Q: What does HSE give for sodium tetratellurite (Na2Te4O9) (P-1)?
A: The high-frequency dielectric constant is 3.69, the refractive index is 1.92, the Δn is 0.286, the sub-gap reflectivity R is 0.100 and the electronic part of the polarisability (αel) is 26.5 Å³ per formula unit.

Task: estimate the HSE result for AgNbWO6 (P-31c).
Answer: high-frequency dielectric constant 5.00, refractive index 2.24, Δn 0.367, sub-gap reflectivity R 0.146 and electronic part of the polarisability (αel) 16.2 Å³ per formula unit

Q: What does HSE give for SrCoN3 (C2/m)?
A: The high-frequency dielectric constant is 5.79, the refractive index is 2.41, the Δn is 1.320, the sub-gap reflectivity R is 0.171 and the electronic part of the polarisability (αel) is 12.2 Å³ per formula unit.

Q: What does HSE give for InAlSeS2 (Cmc2_1)?
A: The high-frequency dielectric constant is 5.69, the refractive index is 2.39, the Δn is 0.209, the sub-gap reflectivity R is 0.167 and the electronic part of the polarisability (αel) is 17.0 Å³ per formula unit.

Task: estimate the r²SCAN result for Mg6Sb2PN (Fm-3m) (remark: has imaginary modes).
Answer: high-frequency dielectric constant 12.2, refractive index 3.50, Δn 0.000, sub-gap reflectivity R 0.308, electronic part of the polarisability (αel) 36.4 Å³ per formula unit and maximum polar-mode LO frequency ωLO 554 cm⁻¹

Experiment gives Te (P3121) an electronic permittivity of 39.5 (trigonal, along c), a refractive index of 4.8 (single crystal, at 10600 nm, light polarisation listed as parallel, [100] acoustic wave) and a size of the birefringence of 1.45 (single crystal).
Task: estimate the r²SCAN and r²SCAN+rVV10 result for t-tellurium.
Answer: high-frequency dielectric constant 32.8, ε_ion 10.5, refractive index 5.73, Δn 1.416, sub-gap reflectivity R 0.494 and electronic part of the polarisability (αel) 7.47 Å³ per formula unit

Task: estimate the HSE result for Na3VO4·3H2O (R3).
Answer: high-frequency dielectric constant 2.58, refractive index 1.61, Δn 0.032, sub-gap reflectivity R 0.054 and electronic part of the polarisability (αel) 13.0 Å³ per formula unit

Q: What does HSE give for La3ScO6 (Cmc2_1)?
A: The high-frequency dielectric constant is 3.84, the refractive index is 1.96, the Δn is 0.020, the sub-gap reflectivity R is 0.105 and the electronic part of the polarisability (αel) is 18.9 Å³ per formula unit.

Task: estimate the r²SCAN+rVV10 and HSE06 result for cesium hexachlororuthenate(IV) (Cs2RuCl6) (Fm-3m).
Answer: high-frequency dielectric constant 3.22, ε_ion 1.89, refractive index 1.80, Δn 0.000, sub-gap reflectivity R 0.081 and electronic part of the polarisability (αel) 26.3 Å³ per formula unit

Task: estimate the HSE result for ZrTeSe4 (P2/m).
Answer: high-frequency dielectric constant 13.8, refractive index 3.72, Δn 1.716, sub-gap reflectivity R 0.332 and electronic part of the polarisability (αel) 31.3 Å³ per formula unit

Task: estimate the HSE result for Cu3PO4 (P-43m).
Answer: high-frequency dielectric constant 3.79, refractive index 1.95, Δn 0.000, sub-gap reflectivity R 0.103 and electronic part of the polarisability (αel) 10.3 Å³ per formula unit

Task: estimate the r²SCAN+U and HSE06 result for CaCr2F10 (C2) (remark: has imaginary modes).
Answer: high-frequency dielectric constant 2.23, refractive index 1.49, Δn 0.039, sub-gap reflectivity R 0.039, electronic part of the polarisability (αel) 13.3 Å³ per formula unit and maximum polar-mode LO frequency ωLO 796 cm⁻¹

Q: What does r²SCAN+U and HSE06 give for BaMgCo2F8 (P-1)?
A: The high-frequency dielectric constant is 2.19, the ε_ion is 4.80, the refractive index is 1.48, the Δn is 0.061, the sub-gap reflectivity R is 0.037 and the electronic part of the polarisability (αel) is 11.5 Å³ per formula unit.

In the lab, Zn2TiO4 (Fd-3m) shows a refractive index of 2.17 (at 589 nm).
Q: What does HSE give for zinc orthotitanate (Zn2TiO4) (Fd-3m)?
A: The high-frequency dielectric constant is 4.24, the refractive index is 2.06, the Δn is 0.000, the sub-gap reflectivity R is 0.120 and the electronic part of the polarisability (αel) is 9.31 Å³ per formula unit.

Task: estimate the HSE result for aluminum monotelluride (AlTe) (P6_3/mmc).
Answer: high-frequency dielectric constant 6.99, refractive index 2.64, Δn 0.364, sub-gap reflectivity R 0.203 and electronic part of the polarisability (αel) 9.97 Å³ per formula unit

Q: What does HSE give for BaZn(SO4)2 (P-3)?
A: The high-frequency dielectric constant is 2.64, the refractive index is 1.63, the Δn is 0.009, the sub-gap reflectivity R is 0.057 and the electronic part of the polarisability (αel) is 13.5 Å³ per formula unit.